Computed values

H6CdI2C2N2O2 (P-1), germanium-for-carbon substitution (GeC), 1 out of 4; HSE06+D3(BJ); calculated widest band gap in the vicinity of the Fermi level 4.207 eV; calculated energy separation between the highest filled and lowest empty states 4.207 eV
RbFeS2 (rubidium iron sulfide) (C2/c), (001) surface, 7.2 Å thick; GGA-PBEsol; E_surf 0.56 J m⁻²
Pt4InP (P4/mmm), neutral P-on-In antisite, 24-atom cell; vdW-DF-C09; density of electronic states g(E) within roughly 0.4 eV on either side of the Fermi level 0.344 states/eV per atom
SrPt3 intermetallic (R-3m), neutral strontium monovacancy (VSr) (16-fold site), 36 atoms per supercell; r²SCAN; average nearest-neighbor outward relaxation at the defect site -0.044 Å; maximum atomic displacement in the host lattice 0.244 Å
ScCoGe, (10-10) film, about 11 Å thick (on the ordered crystal's own axes); HSE; density of electronic states g(E) within roughly 0.2 eV on either side of the Fermi level 0.450 states/eV per atom
Nb3W3Mo2 intermetallic (Immm); r2SCAN+D3(BJ)-ATM; cell volume per atom 16.4 Å³ per atom
Zr5Pb3Se (zirconium lead selenide) (P63/mcm), neutral selenium monovacancy (VSe), 36-atom host supercell, chemical potentials taken from the elemental phases; r2SCAN+SOC (remark: doubtful: it includes the strain energy of another functional's geometry); ΔE_f 2.04 eV
NbPtGe (niobium platinum germanide) (Pnma), (010) surface, 3.9 Å thick; r2SCAN+SOC; E_surf 1.78 J m⁻²
NaAlSn2O6 (sodium aluminum tin oxide) (R3); HSE; calculated band gap 3.74 eV
post-titanite CaGe2O5; HSE; formation energy per atom -2.14 eV per atom
Y3RuO7 (yttrium ruthenium oxide) (C2221), lutetium-for-yttrium substitution (LuY) (6-fold site), 1 out of 12; HISS (remark: not the ground state); calculated widest band gap in the vicinity of the Fermi level 2.895 eV; calculated energy separation between the highest filled and lowest empty states 2.895 eV; total spin moment per cell 12 μ_B; largest local magnetic moment (spin contribution) 1.966 μ_B
Pb4O2SBr2 (C2/m); r2SCAN+rVV10; average spacing between neighboring layers 7.207 Å
RhSn4 intermetallic (P4/nbm); r2SCAN+SOC; density of electronic states g(E) within roughly 0.2 eV on either side of the Fermi level 0.343 states/eV per atom
La2H2Cl3I (P3m1), neutral lanthanum self-interstitial (La_i), 32-atom host supercell, chemical potentials taken from the elemental phases; r2SCAN+D3(BJ) (remark: doubtful: the cells may differ in a second way, such as a distortion that only some of them made, so their differences needn't come from the stated change); ΔE_f 1.28 eV
Ti2RuB2 (P4/mbm), (100) surface, 11.6 Å film; HISS (remark: doubtful: it includes the strain energy of another functional's geometry); E_surf 4.21 J m⁻²
ordered In0.75Ga0.25Sb (I-42m), boron-for-gallium substitution (BGa), 1 out of 4; r²SCAN; unit cell dimension a 6.405 Å; unit-cell parameter c 12.71 Å; mean dopant–neighbour distance over the 4 closest atoms 2.363 Å; volume change per atom -2.699 %